A Ga atom (bonded to 5 O; 3.64 Å from the defect) at interstitial H (charge +1; as a hydroxyl; nearest metals Ga at 2.3 Å, Ga at 2.5 Å, In at 3.2 Å, Ga at 3.4 Å and In at 3.5 Å) in amorphous InGaZnO4 quenched at 270 K/ps was studied in r2SCAN meta-GGA (remark: not checked against measurements; a learned potential made the glass; includes a lasting rearrangement of the glass; without the cell's charged background, about 0.2 eV higher per unit of positive charge; with the core hole its sign may differ), where its initial-state Ga 1s core-level shift (CLS) from the mean Ga binding energy in the defect-free film equals 0.48 eV and its defect-induced initial-state shift in the Ga 1s binding energy of the same atom equals -0.10 eV.